| Crystal | Symmetry | Method | Average volume per atom [Å3/atom] |
|---|---|---|---|
| Sr2MgF6 | C2/c, monoclinic | r2SCAN | 15.0 |